compound; space group; case; method; remark; result
clean β-Ga2O3(010); -; ordered monolayer of the thiol C6H6S (R-SH → RS* + H*, R = phenyl, H* on a surface anion); r2SCAN+rVV10 on rev-vdW-DF2 geometries; "not checked against measurements; the uncoated surface has a lower, rebuilt form; a small difference, which magnifies errors"; "incremental reaction energy per added molecule (1.46 → 2.91 nm⁻², negative if exothermic) -2.3 eV; incremental reaction energy per added molecule (2.91 → 4.37 nm⁻², negative if exothermic) -1.7 eV"
hydroxylated monoclinic ZrO2(-111), with 4.5 bridging OH per nm²; -; "band of the bend of OH bonded to Hf and two Zr (the lower in wavenumber of 2 such; one mode per cell) at the reacting site before the step O-H* + O-HfCl3* → (O)2HfCl2* + HCl (earlier: HfCl4 binds at O-H and loses Cl as HCl), 1.3 nm² cell"; rev-vdW-DF2; not checked against measurements; per-cell infrared absorption intensity for light polarized normal to the surface 7.7 km/mol
otherwise clean Si(001)-2×1; -; "reaction AlCl2* → AlCl* + Cl* (decomposition of an adsorbed fragment; the group's Cl moves to a surface Si atom that is three or more bonds from its site) at neighbouring atoms of two dimers in one row (Si-AlCl2 and Si-Cl), 2.36 nm² surface cell"; RPBE//r2SCAN+rVV10; "r2SCAN+rVV10 missed its lab check on barriers; a higher saddle may lie on the way; the surface rearranged as it relaxed"; "activation energy 0.14 eV; ΔE‡_rev 0.15 eV; overall kinetic barrier (largest E_later − E_earlier over all pairs of states) 0.37 eV"
ferroelectric orthorhombic HfO2; -; Ta–Al complex (Ta_Hf–Al_Hf), charge +1, spin 1/2, about C1 symmetry, nucleus: Al with 6 O at 1.91 to 1.99 Å, part of the defect, 1.95 Å from the atom with the most spin; HSE; the electron may be partly the host's own; "e²qQ/h of ²⁷Al 3.23 MHz; η_Q 0.64; local spin population from Voronoi analysis -0.009 electrons; spin-up minus spin-down s occupation in the atom's PAW sphere -0.003 electrons; p-orbital spin population in the atom's PAW sphere -0.004 electrons; d contribution to the site's PAW-sphere spin magnetisation -0.001 electrons"
reaction AlH(N(CH3)2)2* → Al(N(CH3)2)2* + H* on Al/Ru-terminated RuAl(110); -; -; rev-vdW-DF2; -; "Al–H distance in the transition state, breaking bond 2.48 Å; magnitude of the TS imaginary frequency with the slab atoms held fixed 438 cm^-1; Bader charge on the adsorbate in the transition state (net) 0.39 e; E_ZPE(TS) − E_ZPE(IS) -0.05 eV"
Si(001)-2x1:Br; -; neutral Sb atom on Si's site, surface cell area 2.36 nm²; RPBE//r2SCAN+rVV10; r2SCAN+rVV10 missed its lab check; "E_seg, 9th → 1st (outermost) layer (negative if favorable) -0.15 eV; segregation energy from the ninth to the second atomic layer, negative if favourable -0.03 eV; energy of the atom in the third layer between the dimer rows relative to the ninth layer -0.04 eV; segregation energy to the 3rd atomic layer from the 9th, under a dimer row (negative = energetically favored) 0.07 eV; ΔE_seg (L9 → L4, trough site between dimer rows), <0 favourable -0.09 eV; energy change on moving the atom from the ninth to the fourth layer, beneath a dimer row 0.09 eV"
*MoOCl4 → *MoOCl3 + *Cl on Mo(110) predosed with aluminum to 14.3 atoms nm⁻²; -; 1.12 nm² surface supercell; harmonic transition-state theory on optB88-vdW//rev-vdW-DF2; "the same calculation in rev-vdW-DF2 missed its lab check on clean surfaces' barriers; may be too fast, as any rise to the separated fragments isn't counted"; log10 of the reactive sticking probability at 300 °C 0.0
wurtzite AlN; P63mc; Ru substituting for Al, charge -2, spin 3/2, about C3v symmetry, nucleus: Ru with 4 N at 2.16 to 2.21 Å, part of the defect and with the most spin; r2SCAN on HSE06 geometries; -; local spin population from Voronoi analysis 2.206 electrons
a bilayer of HfSSe (S-Hf-Se from the bottom) in AbC AbC stacking; -; sites lettered from the bottom, anions in capitals; rev-vdW-DF2; "not checked against measurements; sensitive to the choice of valence shells"; interlayer separation measured between the facing planes of atoms 2.989 Å
amorphous Hf2Si2O5N2; -; reaction Hf-N + HCl → Hf-Cl + H-N of one molecule with one Hf-N bond, at one 2.06 Å bond picked for a low product, with the attacked Hf bonded to 5 O and 1 N, and the leaving N to 1 Si and 2 Hf at angles of 100° and 120° to the bond; PBE0-D3(BJ) on r2SCAN+rVV10 geometries; "the same calculation in r2SCAN+rVV10 missed its lab check on reaction energies; a learned potential made the glass; other bonds change too; the search is unsure in glasses with a metal; the molecule falls apart with no barrier; the attacked bond doesn't fully break; counted from a lower form of the glass"; overall reaction energy from the free gas molecule and guest-free glass to the product (negative if downhill) -1.64 eV
amorphous ternary oxide containing gallium and zinc in a mole ratio of 1 to 2; -; O atom (bonded to 1 Ga and 2 Zn at 1.88 to 1.94 Å), defect-free, melt-quenched sample 7; HSE06 on r2SCAN geometries; "such values missed their lab check; a learned potential made the glass; the sign means little, as η is near 1"; C_Q (e²qQ/h) of ¹⁷O 3.31 MHz
amorphous SiO2 with a surface OH density of 4.1 nm⁻²; -; "band of the O-H stretch of OH bonded to Hf (the higher in wavenumber of 2 such; one mode per cell) at the reacting site before the step O-H* + O-Hf(OH)3* → (O)2Hf(OH)2* + H2O (earlier: HfCl4 binds at O-H and loses Cl as HCl, then H2O replaces the grafted group's Cl with OH, releasing HCl (three times)), 1.5 nm² supercell"; rev-vdW-DF2; "not checked against measurements; one small patch, and a learned potential made the glass"; per-cell infrared absorption intensity for light polarized normal to the surface 140 km/mol
bixbyite In2O3; -; O–Si complex (O_i–Si_In), charge +2, C1 symmetry, local vibrational mode: the 2nd highest of 5, mainly a stretch of O-Si; r²SCAN; its lab check passed, but had no case like this; "harmonic frequency 724 cm^-1; harmonic frequency with the defect's ²⁸Si replaced by ³⁰Si 720 cm^-1; ¹⁸O-labelled mode wavenumber in the harmonic approximation (label replacing one ¹⁶O at 1.74 Å from the Si of the defect) 700 cm^-1"
Be/Si co-substituted GaN in the layered hexagonal phase, kept flat, with cation-site fractions of 8.33% and 8.33%, respectively; -; 0 GPa, Ga40Be4Si4N48 quasirandom supercell, single configuration; HSE06 on r2SCAN+rVV10 geometries; this method missed its lab check; computed band gap (counting any defect levels) 2.88 eV
host O atom near the interface of GeO2 on Ge(001); -; 0.6 Å into the amorphous GeO2 from interface 1, total charge +1, reaction: H in a bond of the channel → H on the interface's O; HISS; "one path at one site in one model; an end point may not be fully relaxed; more than one step, with one saddle converged; the path dips below its start; the reactants have a lower arrangement; not checked against measurements"; forward reaction barrier 0.94 eV
intergranular diffusion of F in fcc Rh along the (321)[-111] symmetric tilt CSL boundary (Σ7); -; -; RPBE; the same calculation in r2SCAN missed its lab check; solute segregation energy from the preferred site in bulk rhodium (negative for binding) -1.29 eV